Computed values

r2SCAN run on IrBiS (Pca21), (100) surface, 6.1 Å film finished: average distance from each atom to its closest neighbor = 2.424 Å, film thickness measured between the outermost atomic centers = 4.786 Å, shortest interatomic contact = 2.302 Å